We ran DFT (PBE) on copper-site zinc (Zn(Cu)) (site 2 of 2) in Cu2InSe4Tl (I-4, no. 82) (on 1 of 8 sublattice sites) and found that its substitution energy E_sub is -0.60 eV.

We ran PET-OMAD-S (machine-learned potential) on Pb substituting for Ti in HfTiN2 (P4/mmm) (1 in 8) and found that its substitution energy E_sub is 7.15 eV.

When Ga substituting for Zn (site 5 of 6) in MgZn3O4 (P3m1) (1 in 18) is calculated with DFT (PBEsol), the substitution energy E_sub is -0.28 eV.

When Sn substituting for Si in β-Si3N4 (P63/m) (1 in 12) is calculated with DFT (PBE), the substitution energy E_sub is 4.32 eV.

When palladium-site platinum (Pt(Pd)) in PdTh (Pnma, no. 62) (on 1 of 16 sublattice sites) is calculated with DFT (r2SCAN), the substitution energy E_sub is -1.06 eV.

We ran DFT (LDA) on Ga substituting for Si (3-fold site) in Si2CGe (P3m1) (1 in 18) (remark: doubtful: it includes the strain energy of another functional's geometry) and found that its substitution energy E_sub is -1.07 eV.

When Mo substituting for Re in ReNCl4 (I4) (1 in 4) is calculated with r²SCAN+rVV10 (remark: doubtful: it includes the strain energy of another functional's geometry), the substitution energy E_sub is 0.05 eV.

When gallium-site cadmium (Cd(Ga)) in GaN3ScY (P3m1, no. 156) (on 1 of 4 sublattice sites) is calculated with DFT (LDA) (remark: doubtful: it includes the strain energy of another functional's geometry), the substitution energy E_sub is 2.51 eV.

When lithium-site cobalt (Co(Li)) in GaLiSe2 (P-4m2, no. 115) (on 1 of 8 sublattice sites) is calculated with MACE-MPA-0 (machine-learned potential), the substitution energy E_sub is 2.47 eV.

We ran PBE+D3(BJ) on Bi substituting for Te (next to 3 Mo) in WMoS2Te2 (P3m1) (1 in 8) and found that its substitution energy E_sub is 1.17 eV.

When tungsten-site scandium (Sc(W)) in MoS4W (P-6m2, no. 187) (on 1 of 4 sublattice sites) is calculated with vdW-DF-C09 (remark: doubtful: it includes the strain energy of another functional's geometry), the substitution energy E_sub is 0.22 eV.

When hafnium-site vanadium in HfMo4Zr (F-43m, no. 216) (on 1 of 4 sublattice sites) is calculated with DFT (PBE), the substitution energy E_sub is 1.63 eV.